## α-cristobalite SiO2(101) surface with 4.9 single silanol groups per nm², band of the symmetric Si-C stretch of CH3 bonded to Si (one mode per cell) at the reacting site after the step O-H* + SiMe3(NEt2) → O-SiMe2(NEt2)* + CH4, 1.6 nm² cell
r2SCAN+rVV10 results
remark: such values missed their lab check in r2SCAN+rVV10; the product may have lower forms; less sure, as it couples to atoms that were held
harmonic normal-mode frequency: 606 1/cm